DFT results

DFT (r2SCAN) gives ScMgPtGa in F-43m, No. 216 a C_abs/V of a small sphere in water (400–700 nm) of 22 μm²/μm³ and a C_abs/V of a small sphere in water (700–1350 nm) of 4.9 μm²/μm³.
DFT (r2SCAN) predicts that Ta2MoGa in P4/mmm, No. 123 has a C_abs/V of a small sphere in water (400–700 nm) of 9.1 μm²/μm³ and a C_abs/V of a small sphere in water (700–1350 nm) of 3.8 μm²/μm³.
DFT (r2SCAN) gives CaRuPF in P4/nmm, No. 129 a C_abs/V of a small sphere in water (400–700 nm) of 14 μm²/μm³ and a C_abs/V of a small sphere in water (700–1350 nm) of 3.8 μm²/μm³.
DFT (r2SCAN) predicts that Th3Co3Sb4 in I-43d, No. 220 has a C_abs/V of a small sphere in water (400–700 nm) of 9.2 μm²/μm³ and a C_abs/V of a small sphere in water (700–1350 nm) of 3.4 μm²/μm³.
DFT (r2SCAN) predicts that Ta2MnCo9 in P4/mmm has a C_abs/V of a small sphere in water (400–700 nm) of 9.0 μm²/μm³ and a C_abs/V of a small sphere in water (700–1350 nm) of 3.5 μm²/μm³.
DFT (r2SCAN) gives TaCuAu in P-6m2 a C_abs/V of a small sphere in water (400–700 nm) of 11 μm²/μm³ and a C_abs/V of a small sphere in water (700–1350 nm) of 2.9 μm²/μm³.
DFT (r2SCAN) predicts that Rh2ZnB2 in I4/mmm, No. 139 has a C_abs/V of a small sphere in water (400–700 nm) of 11 μm²/μm³ and a C_abs/V of a small sphere in water (700–1350 nm) of 6.9 μm²/μm³.
DFT (r2SCAN) gives Ti4O in Pmmm, No. 47 a C_abs/V of a small sphere in water (400–700 nm) of 13 μm²/μm³ and a C_abs/V of a small sphere in water (700–1350 nm) of 4.1 μm²/μm³.
DFT (r2SCAN) gives Sm2Pt3Ge5 in Ibam a C_abs/V of a small sphere in water (400–700 nm) of 14 μm²/μm³ and a C_abs/V of a small sphere in water (700–1350 nm) of 5.1 μm²/μm³.
DFT (r2SCAN) gives Sc3CuGa2 in P-3m1 a C_abs/V of a small sphere in water (400–700 nm) of 15 μm²/μm³ and a C_abs/V of a small sphere in water (700–1350 nm) of 4.9 μm²/μm³.
DFT (r2SCAN) gives PbZr2O2 in I4/mmm, No. 139 a C_abs/V of a small sphere in water (400–700 nm) of 11 μm²/μm³ and a C_abs/V of a small sphere in water (700–1350 nm) of 9.6 μm²/μm³.
DFT (r2SCAN) predicts that Ca3AlSi3 in C2/m, No. 12 has a C_abs/V of a small sphere in water (400–700 nm) of 12 μm²/μm³ and a C_abs/V of a small sphere in water (700–1350 nm) of 6.1 μm²/μm³.
r²SCAN+rVV10 gives IrAsTe4 in P2/m, No. 10 a C_abs/V of a small sphere in water (400–700 nm) of 10 μm²/μm³ and a C_abs/V of a small sphere in water (700–1350 nm) of 5.0 μm²/μm³.
DFT (r2SCAN) predicts that Ir11Zn6B6 in Pmmm, No. 47 has a C_abs/V of a small sphere in water (400–700 nm) of 14 μm²/μm³ and a C_abs/V of a small sphere in water (700–1350 nm) of 5.0 μm²/μm³.
DFT (r2SCAN) predicts that Y5Au4In in P4/mmm has a C_abs/V of a small sphere in water (400–700 nm) of 23 μm²/μm³ and a C_abs/V of a small sphere in water (700–1350 nm) of 7.9 μm²/μm³.
DFT (r2SCAN) predicts that BaTl3 in Cmcm has a C_abs/V of a small sphere in water (400–700 nm) of 17 μm²/μm³ and a C_abs/V of a small sphere in water (700–1350 nm) of 3.6 μm²/μm³.
r²SCAN+rVV10 gives Ag2InSiTe4 in Fmm2, No. 42 a C_abs/V of a small sphere in water (400–700 nm) of 7.5 μm²/μm³ and a C_abs/V of a small sphere in water (700–1350 nm) of 7.6 μm²/μm³.
DFT (r2SCAN) predicts that Sr2PdGe3 in Fmmm, No. 69 has a C_abs/V of a small sphere in water (400–700 nm) of 14 μm²/μm³ and a C_abs/V of a small sphere in water (700–1350 nm) of 7.6 μm²/μm³.
DFT (r2SCAN) gives Sr3Au4 in R-3, No. 148 a C_abs/V of a small sphere in water (400–700 nm) of 25 μm²/μm³ and a C_abs/V of a small sphere in water (700–1350 nm) of 9.4 μm²/μm³.
DFT (r2SCAN) gives Sr2Pd9Sn4 in P-3m1, No. 164 a C_abs/V of a small sphere in water (400–700 nm) of 31 μm²/μm³ and a C_abs/V of a small sphere in water (700–1350 nm) of 5.2 μm²/μm³.
DFT (r2SCAN) predicts that BaPdAuSn2 in P4/nmm, No. 129 has a C_abs/V of a small sphere in water (400–700 nm) of 25 μm²/μm³ and a C_abs/V of a small sphere in water (700–1350 nm) of 5.4 μm²/μm³.
DFT (r2SCAN) predicts that YTiP2 in R-3m, No. 166 has a C_abs/V of a small sphere in water (400–700 nm) of 14 μm²/μm³ and a C_abs/V of a small sphere in water (700–1350 nm) of 9.2 μm²/μm³.
DFT (r2SCAN) predicts that Nb15W in Cmmm, No. 65 has a C_abs/V of a small sphere in water (400–700 nm) of 13 μm²/μm³ and a C_abs/V of a small sphere in water (700–1350 nm) of 4.7 μm²/μm³.
DFT (r2SCAN) predicts that SrScAu in P4/nmm, No. 129 has a C_abs/V of a small sphere in water (400–700 nm) of 28 μm²/μm³ and a C_abs/V of a small sphere in water (700–1350 nm) of 7.8 μm²/μm³.